At the r²SCAN level, HfNiPd (space group Amm2) shows a reflectance at a wavelength of 450 nm of 47 %, a reflectance at a wavelength of 550 nm of 49 %, a reflectance at a wavelength of 633 nm of 49 % and a reflectance at a wavelength of 650 nm of 49 %.
According to r²SCAN, CrFe2Co (space group P4/mmm) has a reflectance at a wavelength of 450 nm of 64 %, a reflectance at a wavelength of 550 nm of 65 %, a reflectance at a wavelength of 633 nm of 63 % and a reflectance at a wavelength of 650 nm of 63 %.
At the r²SCAN level, Zr5Ni2Rh (space group I4/mcm) shows a reflectance at a wavelength of 450 nm of 53 %, a reflectance at a wavelength of 550 nm of 55 %, a reflectance at a wavelength of 633 nm of 58 % and a reflectance at a wavelength of 650 nm of 59 %.
At the r2SCAN+rVV10 level, Sr2BiS4 (space group Pbam) shows a reflectance at a wavelength of 450 nm of 20 %, a reflectance at a wavelength of 550 nm of 17 %, a reflectance at a wavelength of 633 nm of 12 % and a reflectance at a wavelength of 650 nm of 13 %.
According to r²SCAN, SrCu2P4 (space group Fddd) has a reflectance at a wavelength of 450 nm of 42 %, a reflectance at a wavelength of 550 nm of 42 %, a reflectance at a wavelength of 633 nm of 39 % and a reflectance at a wavelength of 650 nm of 38 %.
According to r²SCAN, Ca2NiIr2 (space group Immm) has a reflectance at a wavelength of 450 nm of 49 %, a reflectance at a wavelength of 550 nm of 49 %, a reflectance at a wavelength of 633 nm of 52 % and a reflectance at a wavelength of 650 nm of 52 %.
According to r²SCAN, RuIrP (space group F-43m) has a reflectance at a wavelength of 450 nm of 45 %, a reflectance at a wavelength of 550 nm of 45 %, a reflectance at a wavelength of 633 nm of 68 % and a reflectance at a wavelength of 650 nm of 74 %.
According to r²SCAN, Ba4AgZn3 (space group Pmm2) has a reflectance at a wavelength of 450 nm of 43 %, a reflectance at a wavelength of 550 nm of 58 %, a reflectance at a wavelength of 633 nm of 64 % and a reflectance at a wavelength of 650 nm of 64 %.
At the r²SCAN level, Hf2MnZn (space group P4/mmm) shows a reflectance at a wavelength of 450 nm of 51 %, a reflectance at a wavelength of 550 nm of 51 %, a reflectance at a wavelength of 633 nm of 51 % and a reflectance at a wavelength of 650 nm of 52 %.
At the r²SCAN level, HfNiPt (space group P4/nmm) shows a reflectance at a wavelength of 450 nm of 63 %, a reflectance at a wavelength of 550 nm of 65 %, a reflectance at a wavelength of 633 nm of 62 % and a reflectance at a wavelength of 650 nm of 62 %.
At the r²SCAN level, CuAuAl4 (space group P4/mmm) shows a reflectance at a wavelength of 450 nm of 53 %, a reflectance at a wavelength of 550 nm of 32 %, a reflectance at a wavelength of 633 nm of 37 % and a reflectance at a wavelength of 650 nm of 46 %.
At the r²SCAN level, Y6MgNi2 (space group Immm) shows a reflectance at a wavelength of 450 nm of 51 %, a reflectance at a wavelength of 550 nm of 53 %, a reflectance at a wavelength of 633 nm of 56 % and a reflectance at a wavelength of 650 nm of 57 %.
According to r²SCAN, Ba2Ga5Al3 (space group Ibam) has a reflectance at a wavelength of 450 nm of 63 %, a reflectance at a wavelength of 550 nm of 59 %, a reflectance at a wavelength of 633 nm of 57 % and a reflectance at a wavelength of 650 nm of 57 %.
At the r²SCAN level, Ca6Tl5Sn (space group Cmmm) shows a reflectance at a wavelength of 450 nm of 45 %, a reflectance at a wavelength of 550 nm of 63 %, a reflectance at a wavelength of 633 nm of 75 % and a reflectance at a wavelength of 650 nm of 77 %.
According to r²SCAN, In12Sn3Bi (space group P4/mmm) has a reflectance at a wavelength of 450 nm of 86 %, a reflectance at a wavelength of 550 nm of 86 %, a reflectance at a wavelength of 633 nm of 84 % and a reflectance at a wavelength of 650 nm of 84 %.
According to r²SCAN, Ni2CuGa (space group P4/mmm) has a reflectance at a wavelength of 450 nm of 55 %, a reflectance at a wavelength of 550 nm of 58 %, a reflectance at a wavelength of 633 nm of 62 % and a reflectance at a wavelength of 650 nm of 63 %.
At the r²SCAN level, Ca3ZnGe3 (space group C2/m) shows a reflectance at a wavelength of 450 nm of 50 %, a reflectance at a wavelength of 550 nm of 49 %, a reflectance at a wavelength of 633 nm of 46 % and a reflectance at a wavelength of 650 nm of 45 %.
At the r2SCAN+rVV10 level, Y6AlTe3Se2 (space group C2/m) shows a reflectance at a wavelength of 450 nm of 27 %, a reflectance at a wavelength of 550 nm of 32 %, a reflectance at a wavelength of 633 nm of 36 % and a reflectance at a wavelength of 650 nm of 37 %.
According to r²SCAN, MgVGe (space group P4/nmm) has a reflectance at a wavelength of 450 nm of 46 %, a reflectance at a wavelength of 550 nm of 46 %, a reflectance at a wavelength of 633 nm of 48 % and a reflectance at a wavelength of 650 nm of 49 %.
According to r²SCAN, ordered ScIn0.75Al0.25 (space group P4/mmm) has a reflectance at a wavelength of 450 nm of 49 %, a reflectance at a wavelength of 550 nm of 47 %, a reflectance at a wavelength of 633 nm of 48 % and a reflectance at a wavelength of 650 nm of 48 %.
At the r²SCAN level, VGa2Al (space group I-4m2) shows a reflectance at a wavelength of 450 nm of 53 %, a reflectance at a wavelength of 550 nm of 55 %, a reflectance at a wavelength of 633 nm of 52 % and a reflectance at a wavelength of 650 nm of 52 %.
At the r²SCAN level, Sc2Pd2In (space group P4/mbm) shows a reflectance at a wavelength of 450 nm of 50 %, a reflectance at a wavelength of 550 nm of 52 %, a reflectance at a wavelength of 633 nm of 57 % and a reflectance at a wavelength of 650 nm of 59 %.
At the r²SCAN level, V2AlB6 (space group P6/mmm) shows a reflectance at a wavelength of 450 nm of 54 %, a reflectance at a wavelength of 550 nm of 53 %, a reflectance at a wavelength of 633 nm of 57 % and a reflectance at a wavelength of 650 nm of 57 %.
According to r²SCAN, Pd2InSi (space group Pmmn) has a reflectance at a wavelength of 450 nm of 56 %, a reflectance at a wavelength of 550 nm of 55 %, a reflectance at a wavelength of 633 nm of 52 % and a reflectance at a wavelength of 650 nm of 53 %.